Simulation summary

Task: estimate the WC result for a (010) film of AgIn5La6 (about 8 Å thick ({110} on the underlying cubic axes), with Sn for the outermost In).
Answer: work function φ 3.06 eV

Task: estimate the r²SCAN+SOC result for the (100) surface of MgRh2Zn2 in P4/mbm (13.8 Å film).
Answer: work function φ 4.29 eV

Task: estimate the r2SCAN result for the (100) surface of SrRuIrGa2 in I-4m2 (10.6 Å film).
Answer: work function φ 3.93 eV

Q: What does N12 give for the (10-10) surface of Ca4RhAu3 in R-3m (7.2 Å film)?
A: The work function φ is 2.58 eV.